## CH3CH on Si/Ti-terminated Ti5Si3(0001)
rev-vdW-DF2 results
remark: the program warned about an electronic state
net Bader charge on the adsorbate: -0.88 e
work function change on adsorption (one adsorbate per 1.44 nm²): -0.33 eV
highest harmonic wavenumber of the adsorbate: 2975 cm-1

## V_O+SH near the interface of amorphous Al2O3 on amorphous InGaZnO4, 0.6 Å into the amorphous Al2O3 from interface 1
r²SCAN results
remark: one site in one model; one charge is only metastable; the glass itself may hold the carrier; the passivant doesn't stay bonded at the defect; includes a wider rearrangement of the stack; an unsure charge correction; the same calculation in HSE06 missed its lab check
transition level above valence band of amorphous InGaZnO4 (+4/+3): 0.03 eV

## amorphous oxide of In and Zn in the atomic ratio 2:1, O atom (bonded to 4 In; 3.04 Å from the defect) (the higher in coupling of 2 such) at an O vacancy holding two H (charge +2; as one H on metal and a hydroxyl; the missing O was bonded to 4 In; nearest metals In at 2.1 Å, In at 2.2 Å, In at 2.7 Å, In at 3.1 Å and In at 3.5 Å)
LAK on r2SCAN geometries results
remark: such values missed their lab check; a learned potential made the glass
quadrupole coupling C_Q of ¹⁷O: -2.18 MHz

## Mo(110), with half a layer of O in threefold hollows (2×1), band of the antisymmetric Mo-O stretch of O bonded to three Mo (the higher in wavenumber of 2 such; 8 modes per cell), 1.1 nm² cell
rev-vdW-DF2 results
remark: not checked against measurements
infrared intensity (per cell, field normal to the surface): 0.7 km/mol

## Cu occupying the Al sublattice at the Σ9 (221)[1-10] symmetric tilt boundary of CsCl-structured NiAl, 1.35 solute atoms per nm²
r²SCAN results
remark: a lower structure may exist
shortest Cu-Ni distance: 2.42 Å
shortest Cu-Al distance: 2.48 Å
Bader charge of the Cu solute: -0.34 e
expansion normal to the boundary, relative to the clean one: -0.04 Å

## (2×1)-reconstructed Si(100) surface with one H per dimer atom, of which 0.8 per nm² are then replaced with F, recoil ejection of F from the surface, kick along the outward normal to the F atom, which has 1 F-Si bond to the surface and is outermost, 1.18 nm² cell at 0 K, one trajectory after a recoil of 6.766 eV
r2SCAN molecular dynamics results
magnetic moment within the F's atomic spheres (at 6.78 fs): 0.00 μB
magnetic moment within the F's atomic spheres (at 14.87 fs): 0.00 μB
magnetic moment within the F's atomic spheres (at 23.87 fs): 0.00 μB
magnetic moment within the F's atomic spheres (at 35.87 fs): 0.43 μB
magnetic moment within the F's atomic spheres (at 49.37 fs): 0.51 μB
magnetic moment within the F's atomic spheres (at 65.87 fs): 0.54 μB

## clean tungsten (110) surface, reaction MoCl5 → MoCl5* (between the inhibitors) at a full inhibitor layer of ethanol (bound by EtOH → C2H5O* + ½ H2; 6.7 per nm²), less one molecule per cell,, 1.48 nm² cell
optB88-vdW//r2SCAN+rVV10 results
remark: not checked against measurements; the adsorbed precursor is ionized, so this holds only at about one per cell; the inhibitors move aside, over an unknown barrier; the reference layer relaxed to a lower form; the top may be a constrained point on the way into the layer
activation barrier (from the adsorbed state): 0.81 eV

## amorphous oxide of Ga and Zn in the atomic ratio 5:1, O atom (neighbours Ga at 1.87 Å (which has 3 O), Ga at 1.88 Å (4 O), Ga at 2.09 Å (5 O); 2.49 Å from the defect) at an O vacancy (charge +1; the missing O was bonded to 3 Ga and 1 Zn; nearest metals Ga at 1.7 Å, Ga at 2.1 Å, Ga at 2.1 Å, Zn at 2.7 Å and Ga at 3.5 Å)
r²SCAN results
remark: a learned potential made the glass; this form is never the stable one in HSE06
net s spin on the atom (in its PAW sphere): 0.006 electrons
net p spin on the atom (in its PAW sphere): 0.053 electrons

## the gas-phase dissociative electron attachment e⁻ + ReO2(OH) → ReO2 + OH⁻
PBE0-D3(BJ)//ωB97X-D3(BJ) results
remark: not checked against measurements
thermochemical threshold energy at 0 K: 3.47 eV

## gas-phase dissociative ionization e⁻ + chd → C6H7⁺ (SMILES [CH]1C=CC=CC1) + H + 2 e⁻, parent molecule: 1,3-cyclohexadiene
r2SCAN-D4//ωB97X-D3(BJ) results
thermochemical threshold energy at 0 K: 9.66 eV

## the aqueous reaction HCl + Ga(OH)2(NHGa(OH)2(H2O))(H2O) → Ga(OH)2(NH2)(H2O) + GaCl(OH)2(H2O), undissociated molecules at 1 mol/L in pure water, no explicit solvent
LC-ωPBE-D3(BJ)/SMD//B3LYP-D4 results
remark: checked against only a few measurements
Gibbs energy of reaction at 25 °C: -73.8 kJ/mol

## HF on the (101) surface of α-cristobalite SiO2 carrying 4.9 Cl atoms per nm², coverage 0.61 per nm², intact
RPBE-D3//r2SCAN+rVV10 results
remark: not checked against measurements
adsorption energy (negative if bound): -0.15 eV

## CH3NC(CH3)NC(ads) on Ru(10-15)
r2SCAN+rVV10//rev-vdW-DF2 results
remark: the same calculation in rev-vdW-DF2 missed its lab check
formation energy (against CH4(g), NH3(g) and H2(g)): 3.66 eV

## La- and F-doped o-ZrO2 (Pca2₁), La on 12.5% of cation sites and F on 6.25% of anion sites, stress-free, one quasi-random Zr28La4O60F4 cell
LDA results
remark: not checked against measurements
mean optical permittivity: 5.25

## amorphous oxide with a metal composition of In:Ga:Zn = 3:1:2, O atom (bonded to 2 In and 1 Ga; 3.02 Å from the defect) at an O vacancy holding one H (charge +1; as H on metal; the missing O was bonded to 2 In and 2 Zn; nearest metals Zn at 1.8 Å, In at 2.1 Å, In at 2.5 Å, Zn at 2.6 Å and In at 3.1 Å)
HSE06 on r2SCAN geometries results
remark: such values missed their lab check; a learned potential made the glass
quadrupole coupling C_Q of ¹⁷O: 4.80 MHz

## amorphous In-Zn oxide (In:Zn = 1:1), O atom (bonded to 2 In and 1 Zn; 1.67 Å from the defect) at interstitial H (charge -1; as a hydroxyl; nearest metals Zn at 2.5 Å, Zn at 2.5 Å, Zn at 2.6 Å, In at 2.6 Å and In at 2.6 Å)
LAK on r2SCAN geometries results
remark: such values missed their lab check; a learned potential made the glass; metals trap two of the electrons, and in HSE06 such forms are almost never as stable as charge +1
quadrupole coupling C_Q of ¹⁷O: 3.68 MHz

## a-Si3N4 with 4.3 NH2/nm² and 4.3 NH/nm², reaction N-H* + HfCl4 → N-HfCl3* + HCl at a full inhibitor layer of benzotriazole (bound by benzotriazole + NH2* → C6H4N3* + NH3; 3.4 per nm²), less one molecule per cell,, 1.16 nm² cell, gas at 10 Pa
transition-state theory on HSE06-D3(BJ)//r2SCAN+rVV10 results
remark: not checked against measurements; from a constrained structure, not a true saddle; its edge-sharing tetrahedra may be unusually reactive; one patch of a glass that a learned potential made; the slab has a lower form; with estimated vibrations
log10 of the net rate per site in s⁻¹, ignoring competing reactions (150 °C): -2.5
log10 of the net rate per site in s⁻¹, ignoring competing reactions (250 °C): 0.7
log10 of the net rate per site in s⁻¹, ignoring competing reactions (350 °C): 0.8

## amorphous Ga-Zn oxide (Ga:Zn = 1:2), Zn atom (bonded to 4 O; 2.42 Å from the defect) at interstitial H (charge +1; as a hydroxyl; nearest metals Ga at 2.4 Å, Zn at 2.4 Å, Zn at 2.4 Å, Zn at 2.7 Å and Zn at 2.9 Å)
HSE06 on r2SCAN geometries results
remark: such values missed their lab check; a learned potential made the glass; includes a lasting rearrangement of the glass
quadrupole coupling C_Q of ⁶⁷Zn: -12.7 MHz

## initially bare Ge(100), with buckled dimers (p(2×2)), after adsorbing 6.3 F per nm², 1.28 nm² cell
HSE06//r2SCAN+rVV10 results
remark: r2SCAN+rVV10 missed its lab check on level shifts
shift of the vacuum level from the unmodified surface (against the potential deep in the slab): 2.40 eV

## an extra La atom in hydrogenated amorphous silicon carbonitride (SiCN:H) with 39% H, charge +1, mean over cells
HSE06 on r2SCAN geometries results
remark: not checked against measurements; the glass is a bond-switching model; a lower path may be missing
barrier to migrate 10 Å from its lowest site: 4.20 eV

## pristine surface of amorphous InGaZnO4, Ga atom (bonded to 3 C, and to O of the surface) of intact adsorbed GaMe3, coverage 0.86 per nm²
r2SCAN ΔSCF on r2SCAN+rVV10 geometries results
remark: not checked against measurements; one small patch, and a learned potential made the glass; at best metastable, as a reacted form is lower
core-level Ga 2p3/2 binding-energy shift (relative to Ga bonded to 3 C in gaseous GaMe3): -0.96 eV
initial-state part of the Ga 2p3/2 shift (relative to Ga bonded to 3 C in gaseous GaMe3): 0.35 eV
final-state (screening) part of the Ga 2p3/2 shift (relative to Ga bonded to 3 C in gaseous GaMe3): -1.31 eV

## gaseous GeMe3(SiCl3)⁺, doublet, cation of: trimethyl(trichlorosilyl)germane
ωB97X-D3(BJ) results
Hirshfeld charge on the Ge atom: 0.46 e
Hirshfeld charge on each methyl ligand: 0.04 e
Hirshfeld charge on the trichlorosilyl ligand: 0.43 e
Hirshfeld spin population on the Ge atom: 0.27
Hirshfeld spin population on each methyl ligand: 0.05
Hirshfeld spin population on the trichlorosilyl ligand: 0.58

## CH3CCH2 on N/Ti-terminated TiN(100)
rev-vdW-DF2 results
shortest bond from adsorbate C to surface Ti: 2.18 Å
longest C-H bond length within the adsorbate: 1.11 Å
longest C-C bond length within the adsorbate: 1.51 Å

## amorphous oxide with a metal composition of In:Ga:Zn = 2:1:3, In atom (bonded to 5 O and 1 H; to 6 O without the defect; 2.28 Å from the defect) at an O vacancy holding one H (charge +1; as H on metal; the missing O was bonded to 2 In, 1 Ga and 1 Zn; nearest metals In at 2.1 Å, In at 2.3 Å, Ga at 2.3 Å, Zn at 3.0 Å and Zn at 3.4 Å)
r²SCAN results
remark: not checked against measurements; a learned potential made the glass; without the cell's charged background, about 0.2 eV higher per unit of positive charge; with the core hole its sign may differ
initial-state In 1s binding-energy shift (relative to its element's mean in the defect-free film): 0.48 eV
initial-state In 1s binding-energy shift (relative to the same atom without the defect): 0.28 eV

## SF4 adsorbed at the bare (0001) face of α-Al2O3, coverage 0.73 per nm², intact
r2SCAN+rVV10 results
remark: not checked against measurements; partly dissociated, with a bond stretched by over 18%; at best metastable, as a reacted form is lower in r2SCAN+rVV10
adsorption energy (negative if bound): -1.98 eV

## initially clean amorphous HfO2 with 0.8 O atoms per nm² replaced by S, reaction O(surface) + 1/2 S2(g) → S(surface) + 1/2 O2(g), 1.20 nm² cell
r2SCAN+rVV10 results
remark: not checked against measurements; one patch of a glass that a learned potential made
mean reaction energy (from zero up to this coverage): 1.23 eV

## boron nitride (#216), diffusion of nitrogen-site arsenic via nitrogen vacancies, path: the lowest for long-range travel, charge +1
r²SCAN results
remark: not checked against measurements
lowest principal value of the saddle's elastic dipole less the ground state's orientation average (positive if it expands the crystal): -9.2 eV
middle principal value of the saddle's elastic dipole less the ground state's orientation average (positive if it expands the crystal): -0.1 eV
highest principal value of the saddle's elastic dipole less the ground state's orientation average (positive if it expands the crystal): 37.4 eV

## amorphous oxide of In and Ga in the atomic ratio 1:1, O atom (neighbours Ga at 1.80 Å (which has 5 O), Ga at 1.86 Å (4 O), In at 2.07 Å (4 O); 3.74 Å from the defect) at an O vacancy holding one H (charge 0; as H on metal; the missing O was bonded to 3 In; nearest metals In at 1.9 Å, In at 2.1 Å, Ga at 3.2 Å, In at 3.3 Å and In at 3.5 Å)
r²SCAN results
remark: a learned potential made the glass; it may ionize in a larger cell; this form is never the stable one in HSE06
net s spin on the atom (in its PAW sphere): 0.006 electrons
net p spin on the atom (in its PAW sphere): 0.050 electrons

## solid Zn(C9H16NO2)2 (C9H16NO2 has SMILES CCOC([O-])=CC(C)=NC(C)C), molecular crystal, space group P21/c, 4 formula units per primitive cell
PBE0-D4//rev-vdW-DF2 results
remark: the same calculation in rev-vdW-DF2 missed its lab check on differences between like compounds
static sublimation energy (no vibrations): 122.2 kJ/mol
sublimation enthalpy at 298 K (estimated as the static energy minus 2RT): 117.2 kJ/mol
D4 dispersion part of the static sublimation energy: 134.2 kJ/mol

## amorphous oxide with a metal composition of In:Ga:Zn = 1:1:4, Ga atom (bonded to 4 O at 1.80 to 1.85 Å), defect-free, quenched sample 1
HSE06 on r2SCAN geometries results
remark: such values missed their lab check; a learned potential made the glass
quadrupole coupling C_Q of ⁷¹Ga: -15.2 MHz

## wurtzite GaN doped with 33.3% Sc on the cation sites, (0001) film at +3% biaxial strain, one quasi-random Ga32Sc16N48 cell, uniform polarization reversal through the layered hexagonal structure
r²SCAN results
remark: the same calculation in r2SCAN+rVV10 missed its lab check; real films switch at far lower fields
intrinsic coercive field from the path's steepest slope (forward): 17.0 MV/cm
intrinsic coercive field from the path's steepest slope (backward): 16.9 MV/cm

## Sb on In's site beside a vacancy of Se in free-standing monolayer InSe
rev-vdW-DF2 results
remark: a lower bound, as the guest's own compounds aren't counted; not checked against measurements
formation energy when neutral (In-rich, with Sb from solid Sb): 1.98 eV
formation energy when neutral (Se-rich, with Sb from solid Sb): 1.98 eV